LAK run on ordered WGe0.5Si1.5 (P2/m), substitutional Sb on the Ge site (Sb_Ge), 1-in-4 replacement (remark: doubtful: it includes the strain energy of another functional's geometry) finished: substitution energy = 1.96 eV
PBE run on GaAlO3 (11-20) surface (R3c), 9.8 Å thick finished: E_vac − E_VBM = 7.10 eV
PBE run on CdHgZnTe3 (0 1 0) surface (Cm), 4.6 Å thick finished: E_vac − E_VBM = 5.28 eV
PBE run on CdSnO3 (cadmium metastannate) (C2/m) finished: crystal density = 6.580 g/cc, average distance from each atom to its closest neighbor = 2.097 Å, lattice constant b = 3.315 Å, c lattice constant = 6.879 Å, angle β between the conventional lattice vectors a and c = 100.9 °, Cd–neighbour distance averaged over the 4 closest atoms = 2.222 Å [measured: CdSnO3 (perovskite type, Pnma): density = 7.615 g/cm³ (X-ray cell volume)]
LDA run on MgCd2SeTe2 (11-20) surface (P3m1), 9.1 Å thick (remark: doubtful: it includes the strain energy of another functional's geometry) finished: surface energy σ = 0.37 J/m2
LDA run on ordered Sn0.5Ge0.5Se2 (P-3m1), substitutional Ga on the Sn site (Ga_Sn), 1-in-4 replacement finished: mean density of states in a window of roughly ±0.4 eV centred on EF = 0.394 states/eV per atom
PBE run on ordered ZnS0.8Te0.2 (I-4m2) finished: elastic tensor component C13 = 51.29 GPa, elastic tensor component C33 = 86.50 GPa, elastic tensor component C44 = 39.28 GPa
LDA run on B6N5P (R3), substitutional O on the N site (O_N) (site 2 of 3), 1-in-20 replacement finished: calculated widest band gap in the vicinity of the Fermi level = 2.905 eV, calculated energy gap between occupied and unoccupied states = 0.698 eV
PBEsol run on InAl2P2As (P3m1), neutral missing P atom (v_P) (next to 3 Al and 1 In), 24 atoms/cell finished: calculated energy gap between occupied and unoccupied states = 0.000 eV
PBE+D3(BJ) run on BiAsF10 (P4/m) finished: bulk modulus K = 20 GPa
PBEsol run on TiTa2NbC4 (P2/m), Hf substituting for Ta (site 2 of 2), 25% Hf finished: mean density of states in a window of roughly ±0.4 eV centred on EF = 0.320 states/eV per atom
LAK run on NaBiSeTe (11-20) surface (R3m), 6.5 Å thick (remark: doubtful: it includes the strain energy of another functional's geometry) finished: surface energy σ = 0.47 J/m2